{"formula": "tetragonal spinel Cr2FeO4", "xc": "r²SCAN+U", "r.m.s. amplitude of thermal vibration of Fe along the c-axis at T = 298 K [Å]": 0.065, "u_rms of Fe perpendicular to c at 298 K [Å]": 0.085, "r.m.s. amplitude of thermal vibration of Cr along the c-axis at T = 298 K [Å]": 0.057, "u_rms of Cr perpendicular to c at 298 K [Å]": 0.058, "r.m.s. amplitude of thermal vibration of O along the c-axis at T = 298 K [Å]": 0.067, "u_rms of O perpendicular to c at 298 K [Å]": 0.068}
{"formula": "KO8V3", "sg": "P21/m", "xc": "DFT (r2SCAN)", "static ε_r": 17.4}